Calculated properties

Calculations on an O atom (bonded to 1 In and 3 Zn; 2.57 Å from the defect) at an O vacancy holding two H (charge 0; as two H on metals; the missing O was bonded to 2 In, 1 Ga and 1 Zn; nearest metals Ga at 2.1 Å, In at 2.2 Å, Zn at 2.3 Å, In at 2.5 Å and Zn at 3.2 Å) in amorphous InGaZnO4 with r2SCAN meta-GGA (remark: such values missed their lab check; a learned potential made the glass) yield a quadrupole coupling C_Q of ¹⁷O of -2.71 MHz and a field-gradient asymmetry η of 0.67.